DFT results

* TaFeRuSi (F-43m): r²SCAN total magnetic moment per atom 0.00 μB/atom
* SiO2 (C2/m): r2SCAN+U+rVV10 total magnetic moment per atom 0.00 μB/atom